aqueous-phase Si–O bond scission in the SiO₂ cluster model Si(OSiH₃)₃-OSiH₃ by HO₂⁻ without O–O cleavage in the anion, 3 further explicit waters, etchant at 1 mol/L, associative path / LC-ωPBE-D3(BJ)/SMD//B3LYP-D4 (remark: this method missed its lab check) / Gibbs energy barrier at 25 °C (largest rise from the reactants or any minimum reached first): 62.3 kJ/mol / log10 of the Eyring rate per bond in s⁻¹ (25 °C, 1 mol/L of etchant): 1.9
H₃PO₄ attack on a GaCl₂(H₂O)-SbH₂ cluster representing GaSb with Ga–Sb bond rupture in aqueous medium, 3 further explicit waters, etchant at 1 mol/L, a path on which the metal first binds the new group / ωB97M-V/SMD//B3LYP-D4 (remark: this method missed its lab check; the metal has fewer neighbors than in many solids, so may react far more easily than its film; the metal may hold too few waters; ωB97M-V's barriers on metals are below measured ones) / Gibbs energy barrier at 25 °C (largest rise from the reactants or any minimum reached first): 84.4 kJ/mol / log10 of the Eyring rate per bond in s⁻¹ (25 °C, 1 mol/L of etchant): -2.0
H₃PO₄ attack on a Zr(OH)₃-OZr(OH)₃ cluster representing ZrO₂ with Zr–O bond rupture in aqueous medium, 3 further explicit waters, etchant at 1 mol/L, an alternative to the lowest path found, a path on which the metal first binds the new group / r2SCAN-D4/SMD//B3LYP-D4 (remark: this method missed its lab check; the metal has fewer neighbors than in many solids, so may react far more easily than its film; the metal may hold too few waters; ωB97M-V's barriers on metals are below measured ones; forms with a further bridge, which can be much lower, were left out) / Gibbs energy barrier at 25 °C (largest rise from the reactants or any minimum reached first): 51.5 kJ/mol
H₃O⁺-mediated Si–O bond hydrolysis in SiH(GeH₃)₂–OH (SiGe cluster model) in aqueous solution, 3 further explicit waters, etchant at 1 mol/L, associative path / PBE0-D3(BJ)/SMD//B3LYP-D4 (remark: this method missed its lab check; probably too high, as the hydronium must stay beside the bond) / Gibbs energy barrier at 25 °C (largest rise from the reactants or any minimum reached first): 55.8 kJ/mol / log10 of the Eyring rate per bond in s⁻¹ (25 °C, 1 mol/L of etchant): 3.0
the aqueous cleavage of the Si-N bond of Si(NH2)3-NHSi(CH3)3 (a cluster model of SiCN) by water (helped by H3PO4), 3 further explicit waters, etchant at 1 mol/L, an alternative to the lowest path found, associative path / ωB97M-V/C-PCM//B3LYP-D4 (remark: this method missed its lab check; rough, as a constrained structure stands in for a saddle; ωB97M-V's Si-N barriers are far below those from measured etch rates) / Gibbs energy barrier at 25 °C (largest rise from the reactants or any minimum reached first): 43.4 kJ/mol
reaction of the silicon oxynitride model cluster Si(OSiH₃)₂(NH₂)-NHSiH₃ with aqueous H₂PO₄⁻ to break the Si–N bond, 3 further explicit waters, etchant at 1 mol/L, associative path / ωB97M-V/SMD//B3LYP-D4 (remark: this method missed its lab check; probably overstates the barrier, as another protonated group would leave first; ωB97M-V's Si-N barriers are far below those from measured etch rates) / Gibbs energy barrier at 25 °C (largest rise from the reactants or any minimum reached first): 44.1 kJ/mol / log10 of the Eyring rate per bond in s⁻¹ (25 °C, 1 mol/L of etchant): 5.1
splitting in aqueous solution, by the F⁻ anion with the NH₄⁺ cation, of the Si–N bond in the Si(NH₂)(OH)₂-NH₂ cluster used to model silicon nitride, 3 further explicit waters, etchant at 1 mol/L, its parts already together, an alternative to the lowest path found, associative path / DLPNO-CCSD(T)/CBS//B3LYP-D4 plus ωB97M-V/SMD solvation (remark: this method missed its lab check; ωB97M-V's Si-N barriers are far below those from measured etch rates) / Gibbs energy barrier at 25 °C (largest rise from the reactants or any minimum reached first): 56.2 kJ/mol
the aqueous cleavage of the Si-O bond of Si(OSiH3)F2-OSiH3 (a cluster model of SiO2) by F⁻, 2 further explicit waters, etchant at 1 mol/L, associative path / LC-ωPBE-D3(BJ)/SMD//B3LYP-D4 (remark: this method missed its lab check) / Gibbs energy barrier at 25 °C (largest rise from the reactants or any minimum reached first): 59.7 kJ/mol / log10 of the Eyring rate per bond in s⁻¹ (25 °C, 1 mol/L of etchant): 2.3
HF attack on a Ga(OH)₂(H₂O)-AsH₂ cluster representing GaAs with Ga–As bond rupture in aqueous medium, 6 further explicit waters, etchant at 1 mol/L, an alternative to the lowest path found, a path on which the metal first binds the new group / ωB97M-V/C-PCM//B3LYP-D4 (remark: this method missed its lab check; the metal has fewer neighbors than in many solids, so may react far more easily than its film; the metal may hold too few waters; ωB97M-V's barriers on metals are below measured ones) / Gibbs energy barrier at 25 °C (largest rise from the reactants or any minimum reached first): 107.9 kJ/mol
aqueous-phase scission of the silicon–germanium bond in Si(GeH₃)₂(OH)-GeH₃ (a molecular model for SiGe) by the NH₂O⁻ ion, 3 further explicit waters, etchant at 1 mol/L, associative path / LC-ωPBE-D3(BJ)/SMD//B3LYP-D4 (remark: this method missed its lab check; ωB97M-V's barriers for Ge and SiGe are far above those from measured etch rates) / Gibbs energy barrier at 25 °C (largest rise from the reactants or any minimum reached first): 44.5 kJ/mol / log10 of the Eyring rate per bond in s⁻¹ (25 °C, 1 mol/L of etchant): 5.0
hydrolysis of the Si–O bond of Si(CH₃)₃-OH (a low-k organosilicate cluster model) in aqueous solution, 3 further explicit waters, in pure water, direct path with no adduct / LC-ωPBE-D3(BJ)/SMD//B3LYP-D4 (remark: this method missed its lab check) / Gibbs energy barrier at 25 °C (largest rise from the reactants or any minimum reached first): 156.1 kJ/mol / log10 of the Eyring rate per bond in s⁻¹ (25 °C, in pure water): -14.6
oxidative attack of aqueous H₂O₂, accompanied by the F⁻ ion, on the Ge–Si bond of the SiGe model cluster Ge(SiH₃)₂(OH)-SiH₃, 3 further explicit waters, etchant at 1 mol/L, its parts already together, multistep oxidation / LC-ωPBE-D3(BJ)/SMD//B3LYP-D4 (remark: this method missed its lab check; ωB97M-V's barriers for Ge and SiGe are far above those from measured etch rates) / Gibbs energy barrier at 25 °C (largest rise from the reactants or any minimum reached first): 99.8 kJ/mol / log10 of the Eyring rate per bond in s⁻¹ (25 °C, 1 mol/L of preassociated etchant): -4.7